{"formula": "trigonal manganese hexacyanoosmate(II)", "sg": "P-31m, no. 162", "xc": "r2SCAN meta-GGA", "average on-site harmonic force constant for manganese [N/m]": 97, "average on-site harmonic force constant for osmium [N/m]": 632, "average on-site harmonic force constant for carbon [N/m]": 696, "average on-site harmonic force constant for nitrogen [N/m]": 592}
{"formula": "orthorhombic CsLa2CuTeS3", "sg": "Cmcm, no. 63", "xc": "r2SCAN+rVV10", "average on-site harmonic force constant for cesium [N/m]": 31, "average on-site harmonic force constant for lanthanum [N/m]": 130, "average on-site harmonic force constant for copper [N/m]": 41, "average on-site harmonic force constant for tellurium [N/m]": 73, "average on-site harmonic force constant for sulfur [N/m]": 97}
{"formula": "tetragonal PdBi2", "sg": "I4/mmm, no. 139", "xc": "r2SCAN+rVV10", "average on-site harmonic force constant for palladium [N/m]": 44, "average on-site harmonic force constant for bismuth [N/m]": 60}
{"formula": "orthorhombic Sc3SbTe2", "sg": "Immm, no. 71", "xc": "r2SCAN+rVV10", "average on-site harmonic force constant for scandium [N/m]": 77, "average on-site harmonic force constant for antimony [N/m]": 141, "average on-site harmonic force constant for tellurium [N/m]": 107}
{"formula": "Cs2LiScCl6", "sg": "R-3m", "xc": "r2SCAN+rVV10", "average on-site harmonic force constant for cesium [N/m]": 28, "average on-site harmonic force constant for lithium [N/m]": 24, "average on-site harmonic force constant for scandium [N/m]": 172, "average on-site harmonic force constant for chlorine [N/m]": 60}
{"formula": "shortite Na2Ca2(CO3)3", "xc": "r2SCAN meta-GGA", "average on-site harmonic force constant for sodium [N/m]": 59, "average on-site harmonic force constant for calcium [N/m]": 122, "average on-site harmonic force constant for carbon [N/m]": 908, "average on-site harmonic force constant for oxygen [N/m]": 390}
{"formula": "tetragonal FeOsO4", "sg": "I4_1md, no. 109", "xc": "r2SCAN+U", "average on-site harmonic force constant for iron [N/m]": 209, "average on-site harmonic force constant for osmium [N/m]": 587, "average on-site harmonic force constant for oxygen [N/m]": 233}
{"formula": "orthorhombic CaBi2S4", "sg": "Pnma, no. 62", "xc": "r2SCAN+rVV10", "average on-site harmonic force constant for calcium [N/m]": 61, "average on-site harmonic force constant for bismuth [N/m]": 104, "average on-site harmonic force constant for sulfur [N/m]": 82}